First-principles data

r2SCAN+rVV10//rev-vdW-DF2 gives solid Ir(cod)(C5H6B) (C5H6B has SMILES B1C=CC=C[CH-]1) (P21/c molecular crystal, 4 f.u. per primitive unit cell, hypothetical packing using the Rh analogue as template, disorder reduced to one ordered configuration) (remark: the same calculation in rev-vdW-DF2 missed its lab check on differences between like compounds) a static sublimation energy without vibrational contributions of 101.0 kJ/mol and a molar enthalpy of sublimation at T = 298 K, taken as the electronic sublimation energy minus 2RT of 96.1 kJ/mol.
rev-vdW-DF2 gives the sublimation 1/2 Al2(C7H10F6NO2)2(Me)4(s) → AlC9F6H16NO2(g) (C7H10F6NO2 has SMILES COCCNCC([O-])(C(F)(F)F)C(F)(F)F) (molecular crystal, space group P21/c, 2 formula units per primitive cell, hypothetical packing copied from the In analogue) (remark: this method missed its lab check on differences between like compounds; this functional's sublimation energies depend on the pseudopotentials) a static sublimation energy without vibrational contributions of 109.2 kJ/mol and a ΔH_sub(298 K) of 102.3 kJ/mol.
r2SCAN+rVV10//rev-vdW-DF2 gives solid Al(C8H20N3)H2 (C8H20N3 has SMILES CN(C)CC[N-]CCN(C)C) (molecular crystal, space group Pbcn, 4 formula units per primitive cell) (remark: the same calculation in rev-vdW-DF2 missed its lab check on differences between like compounds) a static sublimation energy without vibrational contributions of 92.8 kJ/mol and a molar enthalpy of sublimation at T = 298 K, taken as the electronic sublimation energy minus 2RT of 87.9 kJ/mol.
PBE0-D4//rev-vdW-DF2 gives solid Al(NMe3)H3 (molecular crystal, R3m, Z = 1 per primitive cell, hypothetical packing taken from the Ga analogue) (remark: the same calculation in rev-vdW-DF2 missed its lab check on differences between like compounds; the crystal has an imaginary mode) a static sublimation energy without vibrational contributions of 65.3 kJ/mol, a ΔH_sub(298 K) of 61.4 kJ/mol and a van der Waals (D4) contribution to the static-lattice sublimation energy of 43.4 kJ/mol.